| Compound | Symmetry | Theory | Remark | K/G | Longitudinal elastic wave velocity (v$_{l}$) [km/s] | Shear sound velocity [km/s] | Mean sound velocity v$_{m}$ [km/s] | Debye temperature (Θ$_{D}$) [K] | Amorphous limit of the lattice thermal conductivity [W m⁻¹ K⁻¹] |
|---|---|---|---|---|---|---|---|---|---|
| B$_{3}$O$_{9}$ScSr$_{3}$ | R$\bar{3}$ | DFT-r2SCAN | - | 1.82 | 6.08 | 3.42 | 3.81 | 493 | 1.4 |
| GeSb$_{2}$Se$_{4}$ | R$\bar{3}$m | r²SCAN+rVV10 | - | 1.54 | 3.58 | 2.11 | 2.34 | 236 | 0.50 |
| La$_{6}$NOSn$_{2}$ | Fm$\bar{3}$m | r²SCAN+rVV10 | metallic, and in good metals electrons carry most of the heat | 1.82 | 4.35 | 2.45 | 2.73 | 274 | 0.59 |
| La2AlSn | P21/m | DFT-r2SCAN | metallic, and in good metals electrons carry most of the heat | 1.62 | 4.23 | 2.46 | 2.73 | 258 | 0.51 |
| CrGaMn$_{6}$N$_{2}$ | P4/mmm | DFT-r2SCAN | metallic, and in good metals electrons carry most of the heat | 1.52 | 6.03 | 3.57 | 3.95 | 506 | 1.4 |
| N$_{5}$O$_{3}$Sc$_{8}$ | R$\bar{3}$m | DFT-r2SCAN | metallic, and in good metals electrons carry most of the heat | 1.34 | 9.61 | 5.88 | 6.49 | 864 | 2.4 |
| C$_{2}$FeY$_{2}$ | C2/m | DFT-r2SCAN | metallic, and in good metals electrons carry most of the heat | 1.78 | 5.73 | 3.25 | 3.61 | 427 | 1.1 |
| As$_{2}$La$_{2}$Rh$_{5}$ | P4/mmm | DFT-r2SCAN | metallic, and in good metals electrons carry most of the heat | 2.36 | 4.51 | 2.35 | 2.63 | 296 | 0.74 |
| Ca$_{2}$GaNi$_{9}$ | Cmmm | DFT-r2SCAN | metallic, and in good metals electrons carry most of the heat | 2.02 | 5.73 | 3.13 | 3.49 | 435 | 1.2 |
| Ag$_{2}$F$_{6}$PdSr | P2$_{1}$/c | DFT-r2SCAN | - | 3.53 | 3.46 | 1.57 | 1.77 | 212 | 0.59 |
| CoGa$_{5}$ | I4/mcm | DFT-r2SCAN | metallic, and in good metals electrons carry most of the heat | 2.33 | 4.58 | 2.39 | 2.68 | 319 | 0.84 |
| FeSe$_{5}$Th$_{2}$ | C2/c | DFT-r2SCAN | - | 2.54 | 3.86 | 1.96 | 2.20 | 225 | 0.51 |